Simulation summary

We ran LDA on KLaO6Sn2 (space group P4/mmm) and found that its lattice parameter a is 4.008 Å, its length of lattice vector c is 8.105 Å, its density is 6.523 g/cm3, its avg. NN distance rNN is 2.164 Å, its shortest K nearest-neighbour distance is 2.834 Å and its distance from potassium to the furthest atom in its first coordination sphere is 3.048 Å.
We ran r2SCAN on GeHfO8Zr2 (space group Amm2) (at a pressure of 1.5 GPa) and found that its volume is 10.9 Å3/atom.
We ran PBEsol on lutetium monoselenide (space group P63/mmc) and found that its formation energy from the elements is -1.59 eV/atom.
We ran HSE06@PBE on N4SiZr2 (space group Pm) and found that its computed electronic band gap is 3.24 eV.
When K3O12W4 (space group Im-3m) (at a pressure of 4 GPa) is calculated with r2SCAN, the N(E) within ~0.4 eV of EF is 0.172 states/eV per atom.
When Ge2Si (space group I-4m2) (+2% biaxial strain in (001), no Poisson relaxation) is calculated with Tersoff (force field), the strain energy is 10.07 meV atom⁻¹ and the average in-plane stress (tensile positive) is 3.560 GPa.
We ran PBEsol on Cl10Cs6FeZn (space group I-42m) and found that its computed electronic band gap is 0.00 eV.
We ran PBEsol on HfW3C2 (space group P63/mmc) (+1% biaxial strain in the (0001) plane) and found that its N(E) within ~0.4 eV of EF is 0.746 states/eV per atom, its strain energy is 3.225 meV atom⁻¹ and its average in-plane stress (tensile positive) is 4.112 GPa.
When Ga3InN4 (space group P-4m2) is calculated with PET-MAD-S 1.6 (machine-learned potential), the formation energy from the elements is -0.50 eV/atom.
We ran PW91 on magnesium monoxide and found that its Voigt–Reuss–Hill shear modulus is 119.4 GPa, its VRH Young's modulus is 278.6 GPa, its second-order elastic constant C11 is 262.9 GPa and its second-order elastic constant C44 is 141.4 GPa. When it is measured, the shear modulus is 130 GPa (rock salt, 293 K), the Young's modulus is 332 GPa (polycrystal), the C11 is 293 GPa (cubic, single crystal, 298 K) and the C44 is 156.13 GPa (single crystal, 298 K).
We ran r2SCAN on Ge3O8Pb (space group Cmmm) and found that its volume is 10.4 Å3/atom.
When TiMo (space group R-3m) (at 1.5 GPa) is calculated with r2SCAN, the volume is 16.1 Å3/atom.